revTPSS predicts that zinc-blende ZnTe has a TO phonon frequency at Γ of 173 1/cm. As measured, it has a zone-centre TO phonon of 177 cm⁻¹ (300 K).
vdW-DF2 predicts that rock-salt rubidium fluoride (Fm-3m, no. 225) has a TO phonon frequency at Γ of 159 1/cm. In the lab, it shows a zone-centre TO phonon of 154 cm⁻¹.
r2SCAN+D3 predicts that BiTeI (P3m1) (remark: the highest polar mode's) has a TO phonon frequency at Γ of 153 1/cm.
revPBE gives hübnerite (manganese tungstate) (remark: the highest polar mode's) a TO phonon frequency at Γ of 785 1/cm.
AM05 gives rock-salt strontium sulfide (Fm-3m, no. 225) a TO phonon frequency at Γ of 177 1/cm. Experimentally, SrS (Fm-3m) has a zone-centre TO phonon of 185 cm⁻¹.
HSE06+D3 predicts that potassium triniobate (KNb3O8) (Cmcm, no. 63) (remark: the highest polar mode's) has a TO phonon frequency at Γ of 1037 1/cm.
optB88-vdW predicts that rock-salt strontium oxide (Fm-3m, no. 225) has a TO phonon frequency at Γ of 213 1/cm. Experimentally, it has a zone-centre TO phonon of 7.02 THz (rock salt, 300 K, inelastic neutron scattering).
PET-MAD, harmonic, on a structure that the potential relaxed and DFT didn't predicts that B1 strontium selenide has a TO phonon frequency at Γ of 137 1/cm. Measurements on SrSe (Fm-3m) find a zone-centre TO phonon of 141 cm⁻¹.
PBE0 predicts that cubic diamond (carbon) has a TO phonon frequency at Γ of 1375 1/cm and a LO phonon frequency at Γ of 1375 1/cm. In the lab, it shows a zone-centre TO phonon of 1332 cm⁻¹ (diamond, 300 K, Raman) and a zone-centre LO phonon of 1331 cm⁻¹ (diamond, degenerate LO-TO mode).
GGA-PBE predicts that zinc-blende aluminum phosphide (F-43m, no. 216) has a TO phonon frequency at Γ of 427 1/cm. When it is measured, the zone-centre TO phonon is 54.6 meV (300 K).
r2SCAN+rVV10 predicts that rock-salt rubidium chloride (Fm-3m, no. 225) has a TO phonon frequency at Γ of 127 1/cm. Experiment gives it a zone-centre TO phonon of 117 cm⁻¹.
r2SCAN0 gives CsCl-type CsI (Pm-3m) a TO phonon frequency at Γ of 56.2 1/cm. In experiments on it, the zone-centre TO phonon is 62 cm⁻¹ (infrared reflectivity oscillator fit).
PBE0 gives perovskite potassium copper fluoride (I4/mcm, no. 140) (remark: the highest polar mode's) a TO phonon frequency at Γ of 489 1/cm.
PET-OMat, harmonic, on a structure that the potential relaxed and DFT didn't predicts that rock-salt SnTe (Fm-3m) (remark: negative for an imaginary frequency, so the structure is unstable in this method) has a TO phonon frequency at Γ of -28.1 1/cm. Experimentally, it has a zone-centre TO phonon of 3.2 meV (rock salt, 4 K).
revPBE+D3 gives olivine lithium nickel phosphate (remark: D3 may have made this false; the highest polar mode's) a TO phonon frequency at Γ of 1084 1/cm.
r2SCAN+rVV10 predicts that scheelite SrWO4 (I41/a) (remark: the highest polar mode's) has a TO phonon frequency at Γ of 810 1/cm.
HSEsol gives B1 potassium bromide a TO phonon frequency at Γ of 114 1/cm. Experiment gives KBr (Fm-3m) a zone-centre TO phonon of 118 cm⁻¹ (infrared absorption maximum).
optB88-vdW predicts that cubic zirconia has a TO phonon frequency at Γ of 238 1/cm. In the lab, it shows a zone-centre TO phonon of 354 cm⁻¹ (fluorite).
BEEF-vdW gives magnesium oxide (MgO) (Fm-3m, no. 225) a TO phonon frequency at Γ of 363 1/cm. As measured, it has a zone-centre TO phonon of 12.05 THz.
SCAN gives HgTe (F-43m) a TO phonon frequency at Γ of 89.3 1/cm. When HgTe (F-43m) is measured, the zone-centre TO phonon is 14.63 meV (zinc blende, 290 K, neutron scattering).
PET-OMat, harmonic, on a structure that the potential relaxed and DFT didn't gives zinc-blende gallium antimonide a TO phonon frequency at Γ of 212 1/cm. Experimentally, it has a zone-centre TO phonon of 231 cm⁻¹ (zincblende, 4 K).
MS2 predicts that rock-salt chromium nitride (Fm-3m, no. 225) has a TO phonon frequency at Γ of 438 1/cm.
r2SCAN-L predicts that AlN (F-43m) has a TO phonon frequency at Γ of 662 1/cm. Experimentally, it has a zone-centre TO phonon of 655 cm⁻¹ (zincblende).
rev-vdW-DF2 predicts that zinc-blende GaAs (F-43m) has a TO phonon frequency at Γ of 255 1/cm. In experiments on it, the zone-centre TO phonon is 270 cm⁻¹ (zincblende, k = 0).